Calculated properties

crystal	system	theory	remark	initial-state oxygen 1s core-electron binding energy minus its mean value in the film without defects [eV]	initial-state ΔBE(O 1s) vs. the same atom without the defect [eV]
amorphous In-Zn oxide (In:Zn = 1:5)	O atom (bonded to 2 In and 2 Zn; 3.80 Å from the defect) at interstitial H (charge -1; as a hydroxyl; nearest metals Zn at 2.4 Å, Zn at 2.4 Å, Zn at 2.7 Å, Zn at 2.7 Å and Zn at 3.0 Å)	r²SCAN	not checked against measurements; a learned potential made the glass; it may ionize in a larger cell; metals trap two of the electrons, and in HSE06 such forms are almost never as stable as charge +1; includes a lasting rearrangement of the glass; without the cell's charged background, about 0.2 eV higher per unit of positive charge; with the core hole its sign may differ	0.38	0.09